Simulation summary

According to rev-vdW-DF2, cyclo[CH₂CHCHCHCHCHCHCH](ads) + O(ads) → cyclo[CCHCH₂CHCHCHCHCH](ads) + OH(ads) on Cu(111) (remark: not checked against measurements) has a reaction energy relative to isolated adsorbed species, without coadsorbate interactions of 0.26 eV.
At the rev-vdW-DF2 level, the reaction Ta(CH2)(CH3)* → Ta(CH3)* + CH2* on Al-terminated Al3Ta(110) (remark: this method puts whole depositions too far uphill) shows a reaction energy relative to isolated adsorbed species, without coadsorbate interactions of 0.78 eV.
At the RPBE//rev-vdW-DF2 level, the reaction cyclo[C(CHCH3)CHCHCHCH]* + O* → cyclo[C(CHCH2)CHCHCHCH]* + OH* on Ni(111) (remark: not checked against measurements) shows a reaction energy relative to isolated adsorbed species, without coadsorbate interactions of 0.29 eV.
According to rev-vdW-DF2, the surface dissociation step CH₃CHCH* + * → CH₃CCH* + H* on Co/Si-terminated CoSi(100) (remark: not checked against measurements) has a reaction energy relative to isolated adsorbed species, without coadsorbate interactions of 0.79 eV.